DFT results

r²SCAN run on Zr-Cu-Ga compound ZrCuGa (P-6m2) finished: volume per atom = 16.5 Å^3/atom
PBEsol run on Y2SbSe (R-3m), on the lattice of Sc2SbSe finished: lowest zone-center optical phonon frequency (negative if imaginary) = 169.7 1/cm
SevenNet-l3i5 (machine-learned potential) run on scandium lead tin oxide (Sc2PbSnO6) (R3), +3% biaxial strain in the (0001) plane finished: total energy per atom referenced to zero strain = 19.89 meV atom⁻¹, average in-plane normal stress (+ tensile, − compressive) = 7.806 GPa
r²SCAN run on Cr-Ru compound CrRu2 (I4/mmm) finished: density of states within about 0.4 eV of the Fermi energy = 1.234 states/eV per atom, largest normal-mode wavenumber at the simulation cell's Brillouin-zone center = 274.2 1/cm
PBEsol+DMFT run on Mo-Zn compound MoZn (P21/m) finished: largest screened d-shell local moment in the paramagnetic phase = 0.085 Bohr magnetons, largest instantaneous d-shell moment m_inst = 1.747 Bohr magnetons, m*/m_band = 1.107
B3LYP run on Mg2BN2I (C2/c) (remark: without LO-TO splitting) finished: highest phonon wavenumber at q = 0 (without LO–TO splitting) = 1703 1/cm
PBEsol run on ordered In0.75Ga0.25P0.25Sb0.75 (Pm) finished: formation energy per atom = -0.07 eV atom⁻¹
PBEsol run on LiNi7 (Fm-3m) finished: compression modulus = 194 GPa
HSE06 run on MnIn2S2Se2 (P1) finished: calculated band gap = 2.04 eV
PET-MAD-S 1.6 (machine-learned potential) run on Ba2Sr2Li3AgAs4 (Imm2) finished: volume per atom = 25.7 Å^3/atom
rVV10 run on Ti3SO5 (P31m) finished: calculated direct gap E_g,dir = 2.020 eV
r²SCAN run on Cs6OTe2 (P-3m1) finished: electron effective mass m* = 0.37 mₑ